[r²SCAN] BaCo2B2 in I4/mmm: N(E) within ~0.2 eV of EF = 0.341 states/eV per atom, directionally averaged bare plasma frequency = 3.078 eV, basal-plane Drude plasma energy ħω_p = 3.324 eV, free-carrier plasma energy in the c direction = 2.513 eV, ρ0λ averaged over transport directions = 22.10 10⁻¹⁶ Ω m², ρ0λ within the basal plane = 18.58 10⁻¹⁶ Ω m²
[HSE06] YZrGe in P4/nmm, #129: N(E) within ~0.2 eV of EF = 0.512 states/eV per atom, Hill-averaged shear modulus GH = 53.07 GPa, Young's modulus (Voigt–Reuss–Hill average) = 132.6 GPa, C11 = 145.8 GPa, C12 = 67.96 GPa, C13 = 46.47 GPa
[LDA] WMn2 in Fd-3m, #227: N(E) within ~0.2 eV of EF = 1.199 states/eV per atom
[LDA] ZrCu2Zn in Fm-3m, #225: N(E) within ~0.2 eV of EF = 0.311 states/eV per atom, mean Fermi speed = 5.685 10⁵ m/s, Hill-averaged shear modulus GH = 49.51 GPa, Young's modulus (Voigt–Reuss–Hill average) = 134.2 GPa, C11 = 195.0 GPa, C12 = 133.7 GPa
[HSE06] Ag3AuInSn in P3m1, #156, in the Pd3AuInSn lattice: N(E) within ~0.2 eV of EF = 0.240 states/eV per atom
[AM05] VW2N3 in Cm, #8, in the TaW2N3 lattice: N(E) within ~0.2 eV of EF = 0.568 states/eV per atom
[rev-vdW-DF2] TaNiCu2 in P4/mmm, #123, in the TaNiAl2 lattice: N(E) within ~0.2 eV of EF = 0.791 states/eV per atom, mean Fermi speed = 3.397 10⁵ m/s
[HSE06] YPd2Al3 in P6/mmm, #191, +1.5% biaxial strain parallel to (10-10): N(E) within ~0.2 eV of EF = 0.362 states/eV per atom, E_strained − E_unstrained = 5.770 meV per atom, average in-plane stress (σxx + σyy)/2 (tensile > 0) = 3.470 GPa
[HISS] V2In in I4/mmm, +3% uniaxial strain along [001]: N(E) within ~0.2 eV of EF = 0.386 states/eV per atom, mean Fermi speed = 6.225 10⁵ m/s, E_strained − E_unstrained = 6.981 meV per atom, uniaxial stress (tension positive) = 4.644 GPa
[PBEsol] NaIr3B in P6/mmm, #191: N(E) within ~0.2 eV of EF = 0.872 states/eV per atom
[r²SCAN] ordered Ba0.5Sr1.5Zn in P4mm, #99, +2% [001] uniaxial strain: N(E) within ~0.2 eV of EF = 0.821 states/eV per atom, E_strained − E_unstrained = 1.548 meV per atom, uniaxial stress (tension positive) = 0.601 GPa
[WC] V2RhGa in P4/mmm, #123: N(E) within ~0.2 eV of EF = 1.079 states/eV per atom
[mBEEF] Ni2In3 in P-3m1, #164: N(E) within ~0.2 eV of EF = 0.313 states/eV per atom
[r²SCAN] TiNi2Al3 in P-3m1, #164: N(E) within ~0.2 eV of EF = 0.509 states/eV per atom, directionally averaged bare plasma frequency = 4.449 eV, basal-plane Drude plasma energy ħω_p = 4.079 eV, free-carrier plasma energy in the c direction = 5.109 eV, ρ0λ averaged over transport directions = 11.81 10⁻¹⁶ Ω m², ρ0λ within the basal plane = 13.87 10⁻¹⁶ Ω m²
[HSE06] Sc3WO in Pm-3m, #221, in the Sc3NbO lattice: N(E) within ~0.2 eV of EF = 0.589 states/eV per atom
[optB86b-vdW] Y3PtZn2 in P-3m1, #164: N(E) within ~0.2 eV of EF = 0.588 states/eV per atom
[BEEF-vdW] LaZnN in P42/mmc, #131, in the LaNiN lattice: N(E) within ~0.2 eV of EF = 0.688 states/eV per atom
[r2SCAN+rVV10] IrNi3 in Pm-3m, #221: N(E) within ~0.2 eV of EF = 1.575 states/eV per atom, directionally averaged bare plasma frequency = 6.799 eV, ρ0λ averaged over transport directions = 4.347 10⁻¹⁶ Ω m²
[N12] TaSi2C3 in P3m1, +2% uniaxial strain along [0001], other dimensions held: N(E) within ~0.2 eV of EF = 0.429 states/eV per atom, E_strained − E_unstrained = 6.045 meV per atom, uniaxial stress (tension positive) = 8.581 GPa
[r²SCAN] MgZrCuAg in F-43m, on the lattice of MgZrAuAg: N(E) within ~0.2 eV of EF = 0.495 states/eV per atom, mean Fermi speed = 4.828 10⁵ m/s, directionally averaged bare plasma frequency = 4.127 eV, ρ0λ averaged over transport directions = 15.83 10⁻¹⁶ Ω m²
[PBEsol] InAl4N2As3 in R3m, #160: N(E) within ~0.2 eV of EF = 0.090 states/eV per atom
[LDA] ScPt3Al2 in P4/mmm, #123: N(E) within ~0.2 eV of EF = 0.453 states/eV per atom
[HSE12] Mo3Ir in Pm-3n, #223, +2% strain along [111], no Poisson relaxation: N(E) within ~0.2 eV of EF = 0.712 states/eV per atom, E_strained − E_unstrained = 8.228 meV per atom, uniaxial stress (tension positive) = 8.319 GPa
[PBEsol] In5N3Sb2 in R-3m, #166, in the In5N3As2 lattice: N(E) within ~0.2 eV of EF = 0.277 states/eV per atom